Computed values

Compound & Space group & Functional & Enthalpy of formation [eV atom⁻¹] \\
\hline
ZrCrSbO₆ & P4₂nm, #102 & r²SCAN+U & -2.6 \\
Zr3PbN & Cmcm & r2SCAN & -1.0 \\
MgCaLiSiN₃ & C2/m, #12 & r2SCAN & -1.2 \\
Zr₄BN₂ & Cmcm, #63 & r2SCAN & -1.3 \\
Rh₁₂Sc₂P₇ & P-6, #174 & r2SCAN & -1.0 \\
fresnoite-type VBa₂Si₂O₈ & - & r²SCAN+U & -3.2 \\
Mo₂Bi₃AsO₁₂ & P1, #1 & r2SCAN & -1.7 \\
TbFe2B2 & I4/mmm & r2SCAN & -0.3 \\
ordered Ga₀.₂Al₀.₈Sb & Imm2, #44 & HSEsol & -0.3 \\
SrAg3F6 & P21/c & r2SCAN & -2.1 \\
Au₃Ta & P4/mmm, #123 & r2SCAN & -0.1 \\
Sr3Ga2As4 & C2/c & r²SCAN+rVV10 & -1.1 \\